Compound & Space group & Theory & Result \\
\hline
HgSe & No. 59 & r2SCAN+rVV10 & optical dielectric constant (real part, 633 nm) 11; imaginary part of the dielectric constant at a wavelength of 633 nm 9.8 \\
Ge2Sb2TaZr & P4mm, no. 99 & DFT (r2SCAN) & L* value 77; CIELAB a* 0.00; CIE 1976 b* coordinate -3; chroma in the CIE L*a*b* colour space 3 \\